Calculated properties

the intermediate in the aqueous cleavage of the Si-H bond of Si(SiH3)3-H (a cluster model of silicon) by OH⁻, 3 further explicit waters, etchant at 1 mol/L, associative path; at this point: adduct by ωB97M-V/SMD//B3LYP-D4 -> WBI of the Si–H bond to the leaving group 0.88, intrinsic atomic orbital partial charge on the central silicon atom 0.41 e, IAO charge on the leaving H -0.16 e, Wiberg bond order (WBO) of the new silicon–oxygen bond 0.40
gas-phase dissociative electron attachment e⁻ + Sn(CH2SiMe3)Cl3 → Sn(CH2SiMe3)Cl2 + Cl⁻ by r²SCAN-D4//ωB97X-D3(BJ) (remark: not checked against measurements) -> thermochemical threshold Eth(0 K) 0.10 eV
clean Mo(110) surface, triethylaluminium adsorbed on a full inhibitor layer of (dimethylamino)trimethylsilane (bound by SiMe3(NMe2) → SiC5H14N* + ½ H2; 2.0 per nm²), A = 1.54 nm², P = 10 Pa by transition-state theory on r²SCAN+rVV10 (remark: not checked against measurements; the inhibitors move aside, over an unknown barrier; with estimated vibrations) -> lg θeq for molecular adsorption at 250 °C, with no reactions considered -0.3
dissociation of adsorbed HCOO into adsorbed HCO and O on Ru(101̄5) by harmonic transition-state theory on r²SCAN+rVV10//rev-vdW-DF2 (remark: the same calculation in rev-vdW-DF2 missed its lab check on barriers; a much lower path may exist) -> log10(kf/s⁻¹) at 200 °C 0.6, log10(kf/s⁻¹) at 300 °C 2.6, log10(kf/s⁻¹) at 400 °C 4.1, log10 of the reverse rate coefficient in s⁻¹ per surface site at 300 °C, for unit coverages of the reacting species -0.2
clean Rh(111) surface, F atom (bonded to Mo, and to Rh of the surface; one of 4 alike) of intact adsorbed MoF6, surface concentration Γ = 1.01 nm⁻² by PBEsol ΔSCF on r²SCAN+rVV10 geometries (remark: its lab check passed, but had no case like this) -> F 1s core-level binding energy relative to EF (calibrated against one experimental peak) 683.21 eV
monoclinic HfO₂ [P2₁/c], Au at an interstitial site, charge 0, spin 1/2, about C1 symmetry, nucleus: O with 4 Hf at 2.13 to 2.33 Å, 2.95 Å from the atom with the most spin by HSE (remark: this charge is never the stable one) -> Fermi contact hyperfine coupling a_iso of ¹⁷O -12.6 MHz, A_dip(¹⁷O) (A∥ = A_iso + 2A_dip) -5.07 MHz, local spin population from Voronoi analysis 0.042 electrons, Ns↑ − Ns↓ in the atom's PAW sphere 0.002 electrons, p contribution to the site's PAW-sphere spin magnetisation 0.023 electrons
the reaction AlBrCl3* → AlCl3* + Br* on Al/Sc-terminated Al3Sc(111) by harmonic transition-state theory on rev-vdW-DF2 (remark: this method missed its lab check on barriers) -> log10(kf/s⁻¹) at 200 °C 10.3, log10(kf/s⁻¹) at 300 °C 10.6, log10(kf/s⁻¹) at 400 °C 10.9, log10 of the reverse rate coefficient in s⁻¹ per surface site at 300 °C, for unit coverages of the reacting species 4.1
the 180° domain wall on (10-10) in wurtzite CdS, the zigzag inversion boundary IDB* by RPA@r²SCAN on r²SCAN+rVV10 geometries (remark: not checked against measurements; in a short cell, with convergence untested) -> areal energy density of the domain wall 115 mJ/m², areal energy barrier for rigid domain-wall motion by one step 184.0 mJ/m²
reaction AlCpI* → Al(Cp)* + I* on Al/Co-terminated CoAl(110) by harmonic transition-state theory on rev-vdW-DF2 (remark: this method missed its lab check on barriers; close to its periodic image, so may depend on the cell's size; an earlier saddle may be higher) -> log10(kf/s⁻¹) at 200 °C 8.7, log10(kf/s⁻¹) at 300 °C 9.3, log10(kf/s⁻¹) at 400 °C 9.7, log10 of the reverse rate coefficient in s⁻¹ per surface site at 300 °C, for unit coverages of the reacting species 5.3
the gas-phase reaction WCl5 + SiH3NHSiH3 → W(N(SiH3)2)Cl4 + HCl, second reactant: a molecular model of an imide bridge; surface modeled: silicon nitride by ωB97M-V//ωB97X-D3(BJ) (ωB97X-V for some structures) -> Eckart tunnelling correction κ for the highest-energy TS at 100 °C 1.6, Eckart tunnelling correction κ for the highest-energy TS at 200 °C 1.3, Eckart tunnelling correction κ for the highest-energy TS at 300 °C 1.2, Eckart tunnelling correction κ for the highest-energy TS at 400 °C 1.2
the gas-phase dissociative ionization e⁻ + TeH(OMe) → Te(OMe) + H⁺ + 2 e⁻ by r²SCAN-D4//ωB97X-D3(BJ) (remark: not checked against measurements) -> thermochemical threshold Eth(0 K) 16.15 eV
bare Cu(111), C atom (in C5CrO5; bonded to O and Cr, and to Cu of the surface; one of 4 alike) of reacted Cr(CO)6 (split into C5CrO5 (on Cu) and CO (on Cu)), coverage 1.14 per nm² by r²SCAN+rVV10 (remark: other products may be lower) -> carbon–oxygen bond length 1.16 Å, carbon–chromium bond length 1.92 Å, C(adsorbate)-Cu(surface) bond distance 2.30 Å, perpendicular height above the outermost heavy atom of the adsorbate-free substrate 2.4 Å
isolated Re⁰–Hg⁰ atom pair, unrestricted formalism, lowest electronic state obtained by scalar-relativistic Hartree-Fock (remark: unlike r2SCAN's) -> number of unpaired electrons (nα − nβ) at r = 1.5 Å 5, number of unpaired electrons (nα − nβ) at r = 1.6 Å 7, number of unpaired electrons (nα − nβ) at r = 1.8 Å 7, number of unpaired electrons (nα − nβ) at r = 2 Å 7, number of unpaired electrons (nα − nβ) at r = 2.2 Å 7
polar orthorhombic (Pca21) ZrO2 with Ga on 12.5% of the cation sites and F on 6.25% of the anion sites, stress-free, one quasi-random Zr28Ga4O60F4 cell, uniform polarization reversal with oxygen crossing the cation planes, through Pbcm by r²SCAN+rVV10 -> volume per cation site (TS) 32.78 Å³, theoretical electronic band gap (at the transition state) 4.25 eV
insertion TiCl₄(g) + SiCl₂(g) → Ti(SiCl₃)Cl₃(g) by r²SCAN-D4//ωB97X-D3(BJ) (remark: the same calculation in ωB97M-V missed its lab check on activation energies; a lower saddle may exist) -> activation enthalpy at 298 K relative to the separated reactants on the singlet surface -8.8 kJ mol⁻¹
gas-phase reaction [Ga(vinyl)Cl2]2 → 2 Ga(vinyl)Cl2 by r²SCAN-D4//PBE0-D3(BJ) (remark: not checked against measurements) -> ΔH_diss at 298 K 93.7 kJ mol⁻¹
gas-phase dissociative ionization e⁻ + Ta(NtBu)(NMe2)3 → Ta(NtBu)(NMe2)2⁺ + NMe2 + 2 e⁻ by ωB97M-V//ωB97X-D3(BJ) (remark: not checked against measurements) -> thermochemical threshold Eth(0 K) 9.94 eV
H-decorated MoS₂ single layer, 1.4 H adatoms per nm², reaction 1/2 H2(g) → H(surface), simulation cell with a 1.40 nm² cross-section parallel to the surface by HSE06//r²SCAN+rVV10 (remark: not checked against measurements) -> cumulative average reaction energy up to this coverage, starting from zero 1.53 eV
isolated Co⁰–Hg⁰ atom pair, lowest state found, a positive value means Hg is the positive end of the dipole by scalar-relativistic r²SCAN -> net electric dipole at a pair distance of 0.8 Å 2.74 D, net electric dipole at a pair distance of 0.9 Å 3.30 D, net electric dipole at a pair distance of 1 Å 2.94 D, net electric dipole at a pair distance of 1.1 Å 1.96 D, net electric dipole at a pair distance of 1.2 Å 0.23 D, net electric dipole at a pair distance of 1.3 Å 1.00 D
α-Al₂O₃, substitutional C impurity at the Al site, charge 0, spin 1/2, about C3 symmetry, nucleus: O with 1 C at 1.40 Å and 3 Al at 1.95 to 2.19 Å, 1.4 Å from the atom with the most spin, mean of 3 alike by HSE -> p contribution to the site's PAW-sphere spin magnetisation 0.033 electrons
the gas-phase dissociative electron attachment e⁻ + SiCl2(AsH3) → SiCl2⁻ + AsH3 by PBE0-D3(BJ)//ωB97X-D3(BJ) (remark: not checked against measurements) -> thermochemical threshold Eth(0 K) -0.97 eV
reaction SiF₂(OH)(g) → SiF₂(g) + OH(g) by CCSD(T)//ωB97X-D3(BJ) (remark: not checked against measurements) -> energy required to break the bond at T = 0 K 3.40 eV
product complex of the gas-phase reaction Hf(CH3O)(MeCp)2(CH3) + Si(NH2)4 → Hf(MeCp)2(CH3)(NH2) + Si(NH2)3(OCH3), singlet; second reactant: a molecular model of an amino group; surface modeled: silicon nitride by PW6B95-D3(BJ)//ωB97X-D3(BJ) (remark: not checked against measurements) -> H − H(separated reactants) at 298 K -14.4 kJ mol⁻¹
non-crystalline InGaZnO₄ formed by cooling at 270 kelvin per picosecond, Ga atom (bonded to 4 O; 3.23 Å from the defect) at an O vacancy holding one H (charge -1; as H on metal; the missing O was bonded to 2 In and 2 Zn; nearest metals Zn at 1.7 Å, Zn at 1.9 Å, In at 2.7 Å, In at 2.7 Å and Ga at 3.2 Å) by r²SCAN (remark: not checked against measurements; a learned potential made the glass; metals trap two of the electrons, and in HSE06 such forms are almost never as stable as charge +1; includes a lasting rearrangement of the glass; without the cell's charged background, about 0.2 eV higher per unit of positive charge; with the core hole its sign may differ) -> initial-state Ga 1s binding energy relative to the average for gallium in the defect-free film -0.20 eV, initial-state gallium 1s core-electron binding energy minus that of the same atom without the defect 0.02 eV